Calculated properties

When the reaction O-H* + SbBr3 → O-SbBr2* + HBr (first ligand exchange) on SiO2(101) surface (α-cristobalite) bearing 4.9 OH/nm² as single silanols (1.63 nm² cell) is calculated with r2SCAN+rVV10, the Sb-O bond length of the newly formed bond in the product is 1.93 angstrom.
We ran DFT-PBEsol on anatase-structured TiO2–ZrO2 ordered as a (001) superlattice (2 and 1 cation planes in turn, stress-free, space group C2/c, the ideal anatase cell's axes a ≤ b, single domain at 0 K and fixed strain) (remark: the same calculation in r2SCAN+rVV10 missed its lab check) and found that its relative permittivity perpendicular to the layers, evaluated between ±1 MV/cm is 22.9, its out-of-plane ΔP at E = 1 MV/cm is 1.94 μC/cm2 and its stored energy density ∫E dP from 0 to 1 MV/cm normal to the layers is 0.96 J/cm³.